First-principles data

compound	symmetry	theory	isotropic Eliashberg T_c [K]
LiSn2Se3	Immm	isotropic Eliashberg theory in PBEsol	7.8
BaSrSn2P2	P4mm	isotropic Eliashberg theory in PBEsol	1.0